orthorhombic Co5Al2In (space group Cmmm, No. 65) | r2SCAN | enthalpy of formation -0.17 eV/atom
cubic MoCoIrGe (space group F-43m, No. 216) | OFR2 | enthalpy of formation -0.02 eV/atom
tetragonal Hf5Sb4 (space group I4/m, No. 87) | PBEsol | enthalpy of formation -0.45 eV/atom
cubic TaCu (space group Pm-3m, No. 221) | HSE06 | enthalpy of formation 0.22 eV/atom
monoclinic BaSn2O3 (space group C2/c, No. 15) | r²SCAN+rVV10 (remark: doubtful: it includes the strain energy of another functional's geometry) | enthalpy of formation -2.07 eV/atom
tetragonal BaRu2GeP (space group I4mm, No. 107) | r²SCAN-L | enthalpy of formation -0.74 eV/atom
Mo3NbAl2N2 (space group P3m1) | rSCAN (remark: doubtful: it includes the strain energy of another functional's geometry) | enthalpy of formation -0.41 eV/atom
orthorhombic Li2HgBr4 (space group Aem2, No. 39) | PET-OMAD-S (machine-learned potential) | enthalpy of formation -1.16 eV/atom
orthorhombic TiBi4 (space group Ibam, No. 72) | HSE06+D3(BJ) | enthalpy of formation -0.10 eV/atom
TiNb3C4 (space group Pmm2) | RPA@r²SCAN | enthalpy of formation -0.30 eV/atom
orthorhombic TaMo2 (space group Cmmm, No. 65) | r2SCAN | enthalpy of formation -0.16 eV/atom
Cu3TeF8 (space group C222) | r2SCAN (remark: doubtful: it includes the strain energy of another functional's geometry) | enthalpy of formation -1.60 eV/atom
trigonal Y2ZrC3 (space group P-3m1, No. 164) | AM05 (remark: doubtful: it includes the strain energy of another functional's geometry) | enthalpy of formation -0.31 eV/atom
CoRhPtNi (space group Pmmm) | RPA@PBEsol (remark: doubtful: it includes the strain energy of another functional's geometry) | enthalpy of formation -0.06 eV/atom
triclinic Ag8SiGe3S12 (space group P1, No. 1) | r2SCAN | enthalpy of formation -0.34 eV/atom
cubic RuCu7 (space group Fm-3m, No. 225) | PBEsol | enthalpy of formation 0.15 eV/atom
trigonal Nb10Si6C (space group P-31m, No. 162) | PET-OMat-S (machine-learned potential) | enthalpy of formation -0.67 eV/atom
monoclinic InGa2S3 (space group C2/m, No. 12) | r²SCAN+D3(BJ) | enthalpy of formation -0.73 eV/atom
Ca3HfMn2O9 (space group P-3m1) | HSE06 | enthalpy of formation -2.67 eV/atom
trigonal Ag2TiF6 (space group P-31m, No. 162) | PBEsol | enthalpy of formation -2.29 eV/atom
tetragonal ScTiAg4 (space group P4/mmm, No. 123) | PBEsol | enthalpy of formation -0.17 eV/atom
tetragonal SrPbBi2 (space group P4/mmm, No. 123) | TM | enthalpy of formation -0.49 eV/atom
monoclinic Ba2SrO3 (space group C2/m, No. 12), C2/m ordering | PBEsol | enthalpy of formation -2.69 eV/atom
MgCdZn2TeSe3 (space group Pm) | r2SCAN | enthalpy of formation -0.84 eV/atom